compound & symmetry & case & theory & remark & defect formation energy at mid-gap [eV] \\
\hline
ordered Cd0.75Zn0.25S & P-43m & Cd-on-Zn antisite (Cd_Zn), under the most favorable growth conditions for the defect & r2SCAN with HSE06 band edges & - & -0.02 \\
AgSO3F (silver fluorosulfonate) & P21 & interstitial F (F_i), under the most favorable growth conditions for the defect & r2SCAN with HSE06 band edges & further charges may be stable & 0.42 \\
Zn2GaPN4 & I-4 & Ga vacancy (V_Ga), chemical potential limit: equilibrium with host decomposition phases & r2SCAN with HSE06 band edges & - & 6.15 \\
RuAsP & Pmn21 & substitutional C on the P site (C_P), under the most favorable growth conditions for the defect & r2SCAN with HSE06 band edges & further charges may be stable & 3.09 \\
Ca9CdO10 (calcium cadmium oxide) & C2/m & substitutional Cl on the O site (Cl_O), Wyckoff 8j, (x, y, z) = (0.25, 0.1, 0.25), defect E_f minimized over growth conditions & r2SCAN with HSE06 band edges & further charges may be stable & 1.79 \\
CuMg2GaSe4 (copper magnesium gallium selenide) & I-42m & H in an interstitial position (H_i), under the most favorable growth conditions for the defect & r2SCAN with HSE06 band edges & further charges may be stable & 1.71 \\
Bi2In4S9 (bismuth indium sulfide) & P-3c1 & S-on-Bi antisite (S_Bi), under the most favorable growth conditions for the defect & r2SCAN with HSE06 band edges & - & 1.39 \\
BS2 (boron disulfide) & P21/c & substitutional O on the S site (O_S), 4e (0.24, 0.03, 0.27), under optimal growth conditions for forming this defect & r2SCAN+rVV10 with HSE06 band edges & - & 0.50 \\
Hg2GeO4 & Fddd & interstitial O (O_i), chemical potential limit: equilibrium with host decomposition phases & r2SCAN+rVV10 with HSE06 band edges & further charges may be stable & 2.62 \\
TlDySe2 (thallium dysprosium selenide) & R-3m & Se vacancy (V_Se), under the most favorable growth conditions for the defect & r2SCAN+rVV10 with HSE06 band edges & further charges may be stable & 2.59 \\
Ca(SCN)2 (calcium thiocyanate) & C2/c & N-on-S antisite (N_S), chemical potential limit: equilibrium with host decomposition phases & r2SCAN with HSE06 band edges & - & 0.93 \\
BaGa(BO3)F2 & P63/m & substitutional Si on the Ga site (Si_Ga), under the most favorable growth conditions for the defect & r2SCAN with HSE06 band edges & - & -0.08 \\